Calculated properties

[HSE06] Pb5SSe2Te2 (R-3m, no. 166), R-3m-type order, 14% pairs of dissimilar atoms (remark: doubtful: it includes the strain energy of another functional's geometry): energy relative to the R-3m order with 29% unlike pairs = 0.748 meV/atom